DFT results

| crystal | space group | case | method | remark | result |
|---|---|---|---|---|---|
| Al₃PtNb₂(101̄0) surface | P6₃/mmc, No. 194 | 9.0 Å thick film | r2SCAN | - | surface energy 2.08 J m⁻² |
| MnYCsBr₆(112̄0) surface | P312, No. 149 | 3.5 Å thick film | HISS | - | calculated electronic band gap 5.06 eV |
| Ag₅Au₄Pd | P4/mmm, No. 123 | neutral Pd_Au (site 2 of 2), 40-atom host supercell, chemical potentials taken from the elemental phases | r2SCAN | - | formation enthalpy -0.21 eV |
| In₅N₂As₂Sb | Cm, No. 8 | - | PBEsol | - | volume per atom 23.1 Å^3/atom |
| Cd5Hg3Se2Te6 | Pmm2 | Br substituting for Te (site 2 of 4), 1 in 12 | r²SCAN+D4 | - | calculated widest DOS gap near the Fermi level EF 0.353 eV; calculated gap between the highest occupied and lowest unoccupied levels 0.000 eV |
| TiTaNb6 | Amm2 | neutral H interstitial, 32-atom cell, from the pure elements | HSE06 | doubtful: it includes the strain energy of another functional's geometry | formation enthalpy -0.66 eV |
| Nb₉Ta₂(001) surface | C2/m, No. 12 | 6.2 Å thick film | HSE06 | - | calculated electronic band gap 0.00 eV |
| ZnMg₂O₃ | P4/mmm, No. 123 | - | HSEsol | - | calculated widest DOS gap near the Fermi level EF 3.999 eV; calculated gap between the highest occupied and lowest unoccupied levels 3.999 eV |
| AgCaGe₂ | Pnma, No. 62 | Y_Ca, substituted fraction x = 1/8 | HSE06 | - | substitutional energy -0.55 eV |
| CuCsF₃ | P4/mbm, No. 127 | - | PBEsol | - | electronic density of states near the Fermi level (within about 0.2 eV) 0.209 states/eV per atom; DOS spin polarization near EF 3.74 %; maximum site-projected spin moment 0.143 μ_B |
| RhTiP | P31m, No. 157 | - | HSE06 | - | electronic density of states near the Fermi level (within about 0.4 eV) 0.392 states/eV per atom |
| La₅CSe₄ | I4, No. 79 | P_Se, substituted fraction x = 1/12 | HSE06 | - | substitutional energy 0.62 eV |
| HfNb2N3 | P-6m2 | - | optPBE-vdW | - | electronic density of states near the Fermi level (within about 0.4 eV) 0.290 states/eV per atom |
| PdPt₈CaSr₂ | C2/m, No. 12 | neutral V_Pt (6-fold site), 36-atom host supercell, chemical potentials taken from the elemental phases | r2SCAN | - | formation enthalpy 0.71 eV |
| purple plague (Al₂Au) | Fm3̄m, No. 225 | Nb_Al, substituted fraction x = 1/16 | N12 | - | electronic density of states near the Fermi level (within about 0.4 eV) 0.309 states/eV per atom |
| La₂OS₂ | - | (010) film, slab thickness of about 8 Å, indexed in the ordered cell, S atoms nearest the surface replaced with Te | HISS | - | electron affinity χ 3.37 eV |
| CdI2-type SiS2 | P-3m1 | sheet, 2 layers | HSE06+D3 | - | mean nearest-neighbor separation 2.289 Å; thickness d from the bottommost to the topmost atom 8.618 Å; average spacing between neighboring layers 6.010 Å |
| Zn₃HgSe₄ | Pmn2₁, No. 31 | - | HISS+SOC | - | calculated widest DOS gap near the Fermi level EF 1.971 eV; calculated gap between the highest occupied and lowest unoccupied levels 1.971 eV; modulus of rigidity (Hill average) 27.51 GPa; isotropic Young's modulus in the Voigt–Reuss–Hill (VRH) scheme 72.27 GPa; ν (Hill average) 0.314 |
| CdZn2SeTe2 | I-4m2 | - | PBEsol | - | ΘD (elastic) 206.7 K |
| Mo₂SSe₃ | Pmm2, No. 25 | neutral V_Mo (site 4 of 4), simulation box of 48 atoms | PBEsol+DMFT | - | largest long-lived d-shell local moment in the paramagnetic state 0.240 μ_B; largest instantaneous d-shell magnetic moment 1.775 μ_B |
| TiMn2Sb | Fm-3m | - | PBEsol | - | unit cell dimension a 5.995 Å; mass density 8.617 g cm⁻³; mean nearest-neighbor separation 2.596 Å; shortest interatomic contact 2.596 Å |
| Mo3MnGa2C2 | P3m1 | - | PBEsol | - | electronic density of states near the Fermi level (within about 0.2 eV) 0.491 states/eV per atom; DOS spin polarization near EF -34.41 %; modulus of rigidity (Hill average) 108.6 GPa; isotropic Young's modulus in the Voigt–Reuss–Hill (VRH) scheme 276.8 GPa; elastic modulus C11 324.2 GPa; elastic modulus C12 108.4 GPa |
| Ga2AlN2As | Pm | neutral N vacancy (site 4 of 4), 24-atom cell, from the pure elements | PET-OMat-S (machine-learned potential) | - | formation enthalpy 2.64 eV |
| ZrHf₄Se₁₀ | C2/m, No. 12 | - | LDA | doubtful: the gap is so narrow that the bands may be inverted | me* 0.42 m0 |